Relaxed structures from a DFT study of interstitial O near the interface of monoclinic HfO2(001) on amorphous SiO2

They can include metastable forms and reference structures, such as a clean host or a free molecule. Learned potentials proposed many of the starting structures, and made any amorphous part.

A periodic cell (Hf50O179Si39, charge +1, net moment 1 μB), relaxed in r2SCAN:
268
Lattice="11.4649 0 0 0.1224 11.5557 0 0 0 26.6217" pbc="T T T"
O 10.481 1.778 0.096
O 0.528 4.012 0.054
O 2.858 8.58 0.059
O 7.934 8.809 0.129
O 3.451 11.271 0.106
O 6.113 4.121 0.304
O 1.223 6.625 0.32
O 2.79 2.242 0.521
O 0.573 9.216 0.524
O 7.446 0.208 0.628
O 9.628 5.211 0.553
O 5.487 6.96 0.73
Hf 5.67 11.369 0.681
Hf 3.576 6.727 0.926
Hf 9.98 8.954 0.994
Hf 0.773 2.168 1.211
Hf 7.725 4.445 1.241
Hf 9.12 0.737 1.401
Hf 4.695 3.142 1.375
Hf 2.395 10.035 1.535
Hf 0.11 5.497 1.612
Hf 6.817 7.953 1.683
O 1.174 0.244 1.776
O 8.285 2.641 1.81
O 3.593 4.866 1.767
O 5.831 9.684 1.891
O 10.617 7.288 2.026
O 5.452 1.402 2.359
O 10.119 10.637 2.422
O 7.736 6.119 2.474
O 0.898 3.705 2.553
O 3.27 8.289 2.556
O 10.801 1.692 2.738
O 8.603 8.621 2.736
O 6.277 3.98 2.827
O 3.829 10.912 2.792
O 1.616 6.2 2.901
O 3.528 2.806 3.234
O 8.13 0.513 3.291
O 10.305 5.059 3.265
O 1.241 9.681 3.285
O 5.869 7.535 3.497
Hf 0.327 11.501 3.65
Hf 7.134 2.25 3.675
Hf 2.608 4.573 3.709
Hf 9.484 6.921 3.718
Hf 4.818 9.305 3.744
Hf 3.959 1.008 4.02
Hf 1.755 7.879 4.137
Hf 8.657 10.258 4.098
Hf 10.847 3.295 4.155
Hf 6.306 5.645 4.168
O 1.923 0.75 4.412
O 8.84 2.993 4.514
O 4.309 5.356 4.485
O 6.637 9.995 4.457
O 11.21 7.524 4.588
O 5.852 1.271 5.034
O 1.294 3.591 5.112
O 8.207 5.886 5.129
O 10.54 10.502 5.064
O 3.634 8.206 5.166
O 11.136 1.425 5.339
O 6.585 3.742 5.386
O 8.927 8.348 5.379
O 4.354 10.678 5.361
O 2.055 6.034 5.451
O 3.586 2.002 5.914
O 8.27 11.257 5.938
O 10.488 4.34 5.978
O 1.36 8.919 5.966
O 5.949 6.551 6.064
Hf 1.583 1.704 6.276
Hf 8.466 4.03 6.34
Hf 10.834 8.594 6.343
Hf 6.268 10.93 6.289
Hf 3.923 6.325 6.373
Hf 9.893 0.389 6.704
Hf 5.313 2.71 6.701
Hf 3.104 9.619 6.749
Hf 0.756 5.029 6.785
Hf 7.689 7.316 6.783
O 2.118 11.402 7.046
O 8.963 2.212 7.131
O 4.348 4.492 7.135
O 6.685 9.085 7.096
O 11.308 6.827 7.25
O 6.209 1.021 7.66
O 1.647 3.328 7.719
O 10.881 10.254 7.667
O 8.567 5.63 7.785
O 3.993 7.922 7.78
O 0.093 1.276 7.945
O 4.772 10.497 7.944
O 7.005 3.609 7.994
O 9.343 8.18 8.021
O 2.439 5.891 8.057
O 8.835 0.08 8.525
O 4.285 2.406 8.549
O 2.031 9.283 8.596
O 11.158 4.694 8.659
O 6.662 7.023 8.707
Hf 7.915 1.864 8.897
Hf 5.664 8.79 8.938
Hf 1.081 11.104 8.871
Hf 3.325 4.17 8.955
Hf 10.232 6.508 9.066
Hf 4.708 0.577 9.28
Hf 9.378 9.819 9.338
Hf 0.157 2.866 9.364
Hf 7.099 5.187 9.427
Hf 2.482 7.488 9.432
O 2.708 0.239 9.66
O 7.386 9.57 9.688
O 9.635 2.438 9.882
O 5.072 4.899 9.855
O 0.508 7.117 9.95
O 11.27 10.101 10.234
O 6.592 0.838 10.255
O 2.043 3.117 10.299
O 8.963 5.396 10.425
O 4.392 7.724 10.424
O 0.463 0.97 10.524
O 7.332 3.296 10.53
O 5.15 10.218 10.522
O 2.781 5.577 10.647
O 9.632 7.962 10.696
O 4.324 1.583 11.092
O 8.974 10.972 11.117
O 2.102 8.8 11.179
O 11.282 3.798 11.302
Hf 2.32 1.168 11.517
O 6.7 6.09 11.53
Hf 9.227 3.65 11.599
Hf 4.706 5.919 11.627
Hf 7.078 10.493 11.574
Hf 11.478 8.377 11.686
Hf 10.61 0.045 11.832
Hf 6.136 2.209 11.782
Hf 1.614 4.488 11.984
Hf 3.964 9.46 11.96
Hf 8.38 7.048 12.341
O 7.46 8.755 12.315
O 3.019 11.081 12.322
O 4.967 3.845 12.474
O 1.549 7.312 12.623
O 9.645 1.69 12.801
O 10.944 9.923 12.756
O 7.219 0.702 12.876
O 2.535 2.85 12.875
O 7.611 3.111 13.039
O 0.721 0.694 13.111
O 9.433 4.95 13.105
O 10.457 7.167 13.105
O 4.135 7.732 13.083
O 5.491 10.525 13.093
O 3.219 5.48 13.212
O 0.602 5.114 13.539
O 4.763 1.571 13.635
Si 8.253 1.745 13.648
Si 4.006 3.058 13.551
Si 2.789 6.984 13.648
Si 10.625 5.714 13.904
Si 5.067 0.039 14.28
O 8.097 6.975 14.323
O 1.616 9.887 14.269
Si 0.874 11.36 14.459
O 3.922 3.616 15.011
O 2.349 7.472 15.127
O 3.993 10.937 15.103
O 10.851 11.135 15.108
O 8.237 1.724 15.264
O 6.165 0.312 15.412
O 8.942 9.24 15.417
O 10.527 5.519 15.506
Si 1.591 8.861 15.54
O 1.637 0.525 15.63
Si 8.247 7.776 15.702
O 11.486 8.674 15.847
Si 10.339 9.836 15.957
Si 6.92 1.477 16.231
Si 2.936 11.171 16.296
O 6.06 2.861 16.356
Si 4.672 3.719 16.43
O 6.8 7.911 16.384
O 4.793 5.305 16.693
O 2.358 9.696 16.717
O 9.124 7.081 16.899
Si 10.34 6.036 17.035
O 3.491 0.414 17.512
O 3.63 3.096 17.47
O 10.191 10.258 17.492
O 0.237 6.738 17.557
O 7.229 0.901 17.703
O 4.627 7.83 17.657
Si 6.158 8.393 17.776
O 6.46 9.97 17.833
Si 4.25 6.262 17.898
O 2.676 6.123 18.143
O 10.036 4.898 18.18
Si 3.143 1.808 18.285
O 1.546 1.875 18.466
Si 7.091 11.179 18.702
Si 1.26 6.531 18.787
Si 10.113 10.683 19.037
O 10.835 0.486 19.234
O 5.056 5.715 19.186
O 6.712 7.757 19.18
O 8.53 10.848 19.388
Si 0.423 1.641 19.612
O 4.008 1.832 19.631
Si 10.728 4.541 19.632
O 1.393 7.887 19.642
O 0.668 5.348 19.719
O 11.016 2.97 19.773
O 5.945 11.437 19.806
Si 6.183 6.487 20.041
O 10.815 9.558 19.972
O 7.42 5.512 20.337
Si 4.878 0.9 20.619
Si 0.783 9.06 20.553
O 1.88 10.261 20.579
O 1.284 1.274 20.944
O 9.83 4.926 20.924
O 5.954 1.791 21.407
O 3.73 0.178 21.536
O 5.458 6.847 21.459
Si 2.238 11.552 21.49
Si 8.367 5.064 21.568
O 5.243 4.212 21.948
O 0.579 8.54 22.076
O 7.788 3.652 22.176
Si 6.288 3.04 22.352
Si 5.033 5.71 22.536
O 8.333 6.223 22.724
O 1.491 11.421 22.97
O 3.538 5.806 23.085
Si 0.701 9.108 23.573
O 1.942 10.224 23.696
O 6.001 5.816 23.83
O 6.048 2.446 23.854
Si 7.394 6.578 24.014
O 10.742 9.673 24.041
O 10.149 0.609 24.334
O 7.11 8.134 24.287
O 11.251 2.912 24.404
O 1.695 4.646 24.355
Si 3.212 5.132 24.532
O 8.264 10.388 24.528
O 3.532 1.376 24.585
O 1.178 8.01 24.649
O 10.684 5.419 24.777
Si 9.799 10.699 24.837
Si 4.809 2.385 24.874
O 4.13 3.841 24.897
Si 0.328 4.29 25.064
Si 11.101 1.542 25.198
O 8.117 5.961 25.339
Si 7.261 9.382 25.316
O 1.129 1.029 25.715
O 3.458 6.165 25.696
O 5.921 10.155 25.73
Si 9.664 6.126 25.803
Si 2.769 1.037 25.974
O 10.124 7.628 26.058
Si 1.355 8.079 26.246
O 5.222 1.788 26.35
O 9.968 10.712 26.458

A periodic cell (Hf50O179Si39), relaxed in r2SCAN:
268
Lattice="11.4649 0 0 0.1224 11.5557 0 0 0 26.6217" pbc="T T T"
O 0.486 4.031 0.042
O 10.441 1.765 0.088
O 2.798 8.621 0.057
O 7.884 8.818 0.12
O 3.406 11.31 0.089
O 1.139 6.683 0.243
O 6.115 4.157 0.303
O 2.754 2.281 0.521
O 9.607 5.234 0.534
O 0.523 9.276 0.556
O 7.384 0.207 0.651
O 5.41 7.011 0.73
Hf 5.599 11.383 0.752
Hf 3.502 6.764 0.927
Hf 9.933 8.979 0.998
Hf 0.735 2.196 1.204
Hf 7.722 4.46 1.249
Hf 9.066 0.746 1.401
Hf 4.689 3.181 1.384
Hf 2.366 10.076 1.535
Hf 0.091 5.536 1.595
O 3.578 4.892 1.746
Hf 6.784 7.948 1.681
O 1.152 0.282 1.77
O 8.264 2.65 1.806
O 5.85 9.697 1.924
O 10.589 7.311 2.015
O 5.439 1.436 2.373
O 10.093 10.66 2.406
O 0.884 3.739 2.538
O 7.716 6.138 2.465
O 3.258 8.336 2.546
O 10.778 1.722 2.732
O 8.578 8.638 2.734
O 3.853 10.956 2.738
O 6.265 3.999 2.826
O 1.633 6.246 2.834
O 3.522 2.844 3.233
O 10.293 5.084 3.244
O 8.109 0.533 3.297
O 1.234 9.724 3.28
O 5.849 7.549 3.498
Hf 7.121 2.276 3.692
Hf 2.594 4.605 3.698
Hf 9.472 6.946 3.722
Hf 4.814 9.33 3.743
Hf 0.309 11.54 3.652
Hf 3.95 1.04 4.024
Hf 1.748 7.912 4.125
Hf 8.642 10.277 4.105
Hf 10.84 3.324 4.154
Hf 6.293 5.664 4.179
O 1.916 0.775 4.396
O 8.834 3.019 4.504
O 4.298 5.372 4.477
O 6.631 10.002 4.468
O 11.205 7.543 4.566
O 5.844 1.294 5.035
O 10.528 10.531 5.048
O 1.292 3.619 5.098
O 8.2 5.907 5.122
O 3.626 8.228 5.152
O 11.132 1.45 5.333
O 4.346 10.711 5.333
O 6.583 3.763 5.384
O 2.044 6.064 5.417
O 8.931 8.369 5.379
O 3.579 2.029 5.903
O 1.347 8.955 5.92
O 8.263 11.279 5.935
O 10.484 4.363 5.964
O 5.941 6.575 6.059
Hf 1.576 1.726 6.281
Hf 8.465 4.044 6.346
Hf 10.835 8.609 6.344
Hf 6.259 10.949 6.294
Hf 3.909 6.346 6.377
Hf 9.891 0.4 6.709
Hf 5.303 2.735 6.714
Hf 3.091 9.638 6.736
Hf 0.759 5.05 6.785
Hf 7.686 7.332 6.792
O 2.126 11.434 7.03
O 8.96 2.222 7.122
O 4.352 4.519 7.13
O 6.705 9.112 7.099
O 11.308 6.846 7.233
O 10.875 10.266 7.645
O 6.205 1.039 7.655
O 1.648 3.344 7.709
O 8.573 5.642 7.775
O 3.999 7.949 7.763
O 0.094 1.285 7.943
O 4.771 10.513 7.924
O 7.011 3.622 7.987
O 2.44 5.913 8.038
O 9.346 8.185 8.035
O 8.829 0.078 8.527
O 4.276 2.426 8.541
O 2.001 9.293 8.504
O 11.154 4.705 8.626
O 6.668 7.033 8.688
Hf 7.916 1.873 8.899
Hf 5.668 8.806 8.94
Hf 1.089 11.111 8.872
Hf 3.324 4.208 8.972
Hf 10.237 6.515 9.072
Hf 4.707 0.591 9.28
Hf 0.167 2.89 9.369
Hf 7.109 5.202 9.431
Hf 9.385 9.823 9.358
Hf 2.501 7.552 9.45
O 2.709 0.246 9.663
O 7.395 9.532 9.725
O 5.1 4.904 9.841
O 9.642 2.45 9.859
O 0.535 7.103 9.921
O 6.601 0.833 10.244
O 11.268 10.124 10.203
O 2.033 3.172 10.302
O 8.974 5.391 10.413
O 4.437 7.735 10.385
O 0.465 0.992 10.536
O 7.341 3.296 10.52
O 5.143 10.234 10.509
O 2.834 5.605 10.629
O 9.696 7.926 10.731
O 4.327 1.613 11.064
O 2.124 8.851 11.102
O 8.98 10.947 11.14
O 11.267 3.875 11.259
Hf 2.321 1.215 11.522
O 6.73 6.118 11.527
Hf 9.232 3.643 11.587
Hf 4.725 5.929 11.618
Hf 7.071 10.457 11.601
Hf 0.131 8.255 11.708
Hf 6.145 2.192 11.775
Hf 10.766 11.532 11.825
Hf 3.862 9.478 11.899
Hf 1.57 4.596 12.03
O 5.021 3.856 12.441
Hf 8.435 7.034 12.382
O 7.538 8.758 12.378
O 3.05 11.159 12.359
O 1.486 6.895 12.577
O 11.029 9.838 12.715
O 9.664 1.669 12.763
O 2.555 2.896 12.845
O 7.233 0.674 12.865
O 7.62 3.082 13.023
O 4.037 7.728 12.999
O 0.721 0.676 13.125
O 9.381 4.925 13.123
O 5.483 10.517 13.087
O 10.51 7.066 13.155
O 3.313 5.407 13.256
Si 4.024 3.111 13.512
O 4.792 1.602 13.595
Si 8.277 1.719 13.612
Si 2.746 6.899 13.587
O 0.507 4.786 13.663
Si 10.621 5.593 13.953
Si 5.06 0.061 14.239
O 1.647 9.849 14.253
O 8.15 6.966 14.378
Si 0.877 11.316 14.448
O 3.975 3.583 15.007
O 10.832 11.059 15.035
O 2.343 7.425 15.07
O 3.976 11.026 15.1
O 8.26 1.712 15.232
O 6.17 0.3 15.378
Si 1.635 8.816 15.52
O 10.486 5.443 15.567
O 8.972 9.186 15.595
O 1.573 0.452 15.689
Si 8.284 7.705 15.787
O 11.538 8.641 15.879
Si 10.4 9.81 15.989
Si 6.952 1.441 16.196
Si 2.932 11.147 16.31
O 6.069 2.8 16.413
Si 4.678 3.656 16.44
O 6.817 7.829 16.434
O 4.822 5.236 16.736
O 2.435 9.631 16.69
O 9.116 6.971 17.002
Si 10.341 5.927 17.103
O 3.575 3.033 17.427
O 10.406 10.364 17.492
O 3.451 0.358 17.57
O 7.339 0.828 17.636
O 0.232 6.658 17.612
O 4.63 7.777 17.677
Si 6.158 8.351 17.796
O 6.466 9.93 17.825
Si 4.266 6.205 17.917
O 2.69 6.048 18.149
Si 3.184 1.772 18.331
O 10.098 4.767 18.256
Si 7.188 11.126 18.641
O 1.623 1.828 18.711
Si 1.285 6.454 18.816
Si 10.213 10.655 19.053
O 5.066 5.681 19.22
O 6.7 7.75 19.219
O 8.614 10.752 19.322
O 10.89 0.448 19.432
O 4.188 1.864 19.58
Si 10.783 4.465 19.73
O 1.452 7.802 19.679
O 0.718 5.282 19.778
O 6.119 11.461 19.788
Si 0.505 1.566 19.853
O 10.866 9.464 19.936
O 11.112 2.915 20.019
Si 6.184 6.471 20.069
O 7.433 5.507 20.365
Si 5.031 0.912 20.568
Si 0.82 8.987 20.556
O 1.911 10.19 20.571
O 9.85 4.929 20.976
O 1.346 1.108 21.188
O 3.894 0.101 21.395
O 6.047 1.802 21.433
O 5.447 6.839 21.477
Si 2.429 11.39 21.533
Si 8.382 5.093 21.606
O 5.253 4.208 21.977
O 0.552 8.49 22.082
O 7.808 3.694 22.247
Si 6.316 3.055 22.392
Si 5.021 5.707 22.558
O 8.32 6.284 22.728
O 3.518 5.793 23.088
O 2.383 10.879 23.11
O 0.959 10.77 23.429
Si 0.406 9.201 23.515
O 5.99 5.849 23.846
O 6.047 2.465 23.887
Si 7.371 6.636 24.015
O 10.362 9.549 23.956
O 10.096 0.586 24.324
O 1.672 4.608 24.349
O 7.065 8.191 24.283
O 11.176 2.913 24.406
Si 3.177 5.14 24.543
O 3.516 1.441 24.592
O 1.115 8.296 24.636
O 8.062 10.529 24.583
O 10.666 5.443 24.758
Si 9.631 10.71 24.818
Si 4.803 2.423 24.904
O 4.137 3.887 24.928
Si 0.286 4.288 25.051
Si 11.049 1.527 25.191
O 8.102 6.018 25.331
Si 7.149 9.42 25.349
O 1.1 1.066 25.689
O 3.383 6.202 25.686
Si 9.651 6.159 25.791
O 5.795 10.132 25.807
Si 2.738 1.085 25.971
O 10.112 7.658 26.054
Si 1.283 8.168 26.231
O 5.199 1.818 26.378
O 9.891 10.703 26.424

A periodic cell (Hf50O179Si39, charge -1, net moment 1 μB), relaxed in r2SCAN:
268
Lattice="11.4649 0 0 0.1224 11.5557 0 0 0 26.6217" pbc="T T T"
O 10.56 1.772 0.044
O 8.006 8.88 0.134
O 1.305 6.611 0.155
O 3.439 11.219 0.151
O 6.149 3.975 0.284
O 9.587 5.21 0.531
O 0.654 9.206 0.513
O 2.822 2.403 0.588
Hf 3.637 6.551 0.617
O 5.531 6.968 0.566
O 7.477 0.218 0.7
Hf 5.691 11.359 0.824
Hf 10.029 8.953 0.994
Hf 0.849 2.124 1.154
Hf 7.737 4.388 1.247
Hf 9.188 0.736 1.404
Hf 4.731 3.079 1.405
Hf 0.154 5.497 1.546
Hf 2.456 10.002 1.504
Hf 6.846 7.893 1.634
O 1.238 0.235 1.801
O 8.357 2.624 1.833
O 3.673 4.896 1.785
O 5.891 9.602 1.929
O 10.671 7.28 1.997
O 7.754 6.096 2.443
O 10.158 10.611 2.415
O 5.557 1.402 2.482
O 0.933 3.711 2.486
O 3.292 8.302 2.533
O 10.848 1.673 2.724
O 8.638 8.587 2.718
O 6.339 3.96 2.842
O 3.928 10.919 2.766
O 1.612 6.189 2.854
O 10.336 5.04 3.205
O 8.203 0.502 3.322
O 3.56 2.788 3.256
O 1.271 9.675 3.262
O 5.88 7.477 3.438
Hf 0.374 11.491 3.645
Hf 7.176 2.222 3.713
Hf 2.64 4.576 3.671
Hf 9.523 6.893 3.694
Hf 4.846 9.258 3.727
Hf 4.006 0.99 4.057
Hf 10.893 3.287 4.115
Hf 1.794 7.87 4.085
Hf 8.687 10.23 4.098
Hf 6.331 5.623 4.163
O 1.969 0.716 4.428
O 8.896 2.985 4.518
O 4.34 5.311 4.503
O 6.67 9.953 4.471
O 11.236 7.507 4.562
O 5.896 1.249 5.089
O 1.327 3.575 5.079
O 8.234 5.869 5.105
O 3.66 8.175 5.15
O 10.566 10.488 5.056
O 11.17 1.41 5.338
O 6.627 3.715 5.4
O 2.082 6.02 5.421
O 8.963 8.327 5.38
O 4.386 10.655 5.351
O 3.617 1.987 5.932
O 10.525 4.341 5.944
O 1.382 8.919 5.907
O 8.298 11.23 5.944
O 5.973 6.556 6.044
Hf 1.607 1.687 6.28
Hf 8.513 4.006 6.334
Hf 10.872 8.575 6.33
Hf 6.292 10.906 6.296
Hf 3.941 6.306 6.371
Hf 9.921 0.363 6.703
Hf 5.34 2.698 6.73
Hf 3.114 9.598 6.729
Hf 0.788 5.017 6.767
Hf 7.715 7.299 6.778
O 8.988 2.186 7.139
O 6.73 9.074 7.118
O 2.149 11.396 7.053
O 4.389 4.488 7.157
O 11.33 6.81 7.237
O 6.228 0.998 7.685
O 1.666 3.314 7.706
O 10.896 10.232 7.654
O 8.586 5.614 7.76
O 4.014 7.917 7.767
O 4.791 10.479 7.942
O 0.115 1.248 7.957
O 7.035 3.582 8
O 2.457 5.88 8.049
O 9.363 8.153 8.046
O 8.843 0.038 8.534
O 2.006 9.252 8.505
O 4.294 2.392 8.563
O 11.159 4.664 8.62
O 6.673 6.994 8.689
Hf 7.923 1.827 8.904
Hf 5.678 8.769 8.944
Hf 1.096 11.068 8.88
Hf 3.33 4.172 8.975
Hf 10.242 6.474 9.063
Hf 4.715 0.554 9.292
Hf 0.17 2.855 9.366
Hf 7.107 5.165 9.419
Hf 9.385 9.79 9.364
Hf 2.497 7.519 9.45
O 2.714 0.209 9.684
O 7.396 9.506 9.744
O 9.647 2.396 9.881
O 5.097 4.864 9.867
O 0.529 7.071 9.933
O 11.26 10.086 10.223
O 6.598 0.803 10.273
O 2.025 3.141 10.304
O 8.966 5.336 10.38
O 4.428 7.701 10.396
O 7.334 3.257 10.531
O 5.142 10.201 10.527
O 0.463 0.954 10.555
O 2.824 5.572 10.644
O 9.683 7.884 10.749
O 4.322 1.58 11.091
O 2.112 8.827 11.106
O 8.973 10.927 11.16
O 11.257 3.842 11.264
Hf 2.315 1.186 11.531
O 6.718 6.092 11.527
Hf 9.214 3.603 11.577
Hf 4.709 5.905 11.625
Hf 7.059 10.446 11.617
Hf 0.105 8.243 11.714
Hf 6.131 2.176 11.795
Hf 10.753 11.518 11.849
Hf 3.844 9.458 11.904
Hf 1.55 4.575 12.034
Hf 8.393 7.012 12.391
O 7.51 8.743 12.391
O 3.022 11.13 12.385
O 5.001 3.839 12.481
O 1.449 6.887 12.59
O 11.027 9.827 12.739
O 9.638 1.639 12.827
O 2.533 2.878 12.842
O 7.207 0.664 12.901
O 7.607 3.073 13.04
O 4.005 7.726 13.023
O 9.343 4.938 13.062
O 5.453 10.506 13.112
O 0.704 0.671 13.159
O 10.462 7.074 13.21
O 3.281 5.406 13.265
Si 3.991 3.093 13.537
O 4.774 1.596 13.64
Si 2.711 6.896 13.599
Si 8.241 1.714 13.664
O 0.47 4.782 13.666
Si 10.569 5.569 13.932
Si 5.039 0.046 14.268
O 1.616 9.852 14.303
O 7.994 6.905 14.373
Si 0.86 11.323 14.489
O 3.849 3.578 15.025
O 2.3 7.424 15.084
O 10.82 11.078 15.093
O 3.951 11.056 15.152
O 8.166 1.744 15.291
O 9.037 9.116 15.334
O 6.161 0.253 15.404
O 10.314 5.33 15.518
Si 1.625 8.824 15.569
O 1.548 0.453 15.737
Si 8.238 7.742 15.711
O 11.547 8.691 16.016
Si 10.343 9.794 15.969
Si 6.846 1.441 16.243
O 5.895 2.757 16.426
O 6.846 8.161 16.4
Si 2.909 11.155 16.366
Si 4.508 3.614 16.481
O 2.455 9.624 16.726
O 4.73 5.178 16.804
O 9.066 6.995 16.93
Si 10.229 5.871 17.034
O 3.358 3.004 17.432
O 0.222 6.455 17.445
O 10.011 10.272 17.462
O 4.628 7.783 17.584
O 3.36 0.367 17.654
O 7.151 0.9 17.731
Si 6.077 8.516 17.756
Si 4.276 6.237 17.945
O 6.089 10.114 17.958
O 9.925 4.771 18.229
O 2.705 6.122 18.233
Si 2.998 1.766 18.403
Si 1.194 6.303 18.724
O 1.434 1.742 18.802
Si 6.902 11.254 18.783
Si 9.888 10.563 19.033
O 6.733 7.915 19.118
O 5.156 5.816 19.232
O 10.641 0.33 19.346
O 8.32 10.756 19.39
O 3.982 1.977 19.642
O 0.719 5.006 19.566
O 1.045 7.608 19.644
Si 10.678 4.408 19.654
Si 0.21 1.468 19.838
O 10.804 2.826 19.948
O 10.437 9.291 19.886
O 5.809 0.132 20.002
Si 6.248 6.688 20.045
O 7.545 5.809 20.395
O 1.389 10.055 20.421
Si 0.387 8.784 20.497
Si 5.078 1.412 20.667
O 6.329 2.422 20.924
O 9.94 5.096 20.932
O 0.876 0.971 21.25
O 3.391 11.149 21.322
O 5.489 7.183 21.404
Si 8.508 5.372 21.618
Si 1.774 11.129 21.575
O 5.384 4.612 21.841
O 0.244 8.331 22.05
O 4.262 1.427 22.09
Si 6.433 3.422 22.191
O 7.933 4.008 22.307
Si 5.057 6.059 22.493
O 8.451 6.537 22.756
O 3.529 6.109 22.977
O 1.324 10.511 23.013
Si 0.479 9.167 23.422
Si 4.333 2.21 23.531
O 5.918 2.657 23.544
O 3.501 3.581 23.697
O 6.009 6.168 23.788
Si 7.445 6.84 24.015
O 10.511 9.578 24.027
Si 3.048 5.068 24.146
O 1.448 5.066 24.166
O 10.426 0.562 24.315
O 11.411 2.907 24.332
O 7.233 8.403 24.257
O 3.603 1.19 24.525
O 1.221 8.294 24.564
O 10.463 5.316 24.711
O 8.245 10.693 24.653
Si 9.831 10.775 24.862
Si 0.268 4.357 24.977
Si 11.326 1.553 25.194
O 8.051 6.15 25.357
Si 7.309 9.572 25.38
O 3.622 5.529 25.57
O 1.338 1.176 25.787
Si 9.611 6.138 25.798
O 5.918 10.203 25.815
Si 3.242 1.169 26.121
O 10.208 7.594 26.06
Si 1.396 8.115 26.161
O 10.049 10.729 26.473
O 4.889 1.548 26.588
O 0.543 4.083 26.577
O 2.945 8.475 26.58
